{"compound": "Al6GaP7", "space_group": "R3m", "method": "r2SCAN", "enthalpy of formation [eV per atom]": -0.7}
{"compound": "bronze-phase O2Ti", "expt.": "O2Ti (rutile, P42/mnm): bulk modulus 211 GPa", "method": "rigid-ion Morse (force field)", "remark": "doubtful: it relaxed to a cell whose proportions differ from the given one's by over 8%", "bulk modulus B [GPa]": 120}